{"compound": "Mg3Zr4Al", "space_group": "P4/mmm", "method": "rSCAN", "electronic DOS in a window of about ±0.2 eV centered on the Fermi energy [states/eV per atom]": 0.669}
{"compound": "tetragonal Ni2CuSi", "space_group": "#139", "method": "SCAN", "electronic DOS in a window of about ±0.2 eV centered on the Fermi energy [states/eV per atom]": 0.496, "average v_F [10⁵ m/s]": 5.322}
{"compound": "hexagonal Ta2W3CN4", "space_group": "#187", "method": "DFT (PBEsol)", "electronic DOS in a window of about ±0.2 eV centered on the Fermi energy [states/eV per atom]": 0.407, "G_Hill [GPa]": 173.2, "Young's modulus E in the Hill approximation [GPa]": 449.9, "stiffness matrix element C11 [GPa]": 641.5, "stiffness matrix element C12 [GPa]": 212.0, "stiffness matrix element C13 [GPa]": 227.0}
{"compound": "orthorhombic NiP2 (nickel diphosphide)", "space_group": "#58", "method": "DFT (PBEsol)", "electronic DOS in a window of about ±0.2 eV centered on the Fermi energy [states/eV per atom]": 0.248}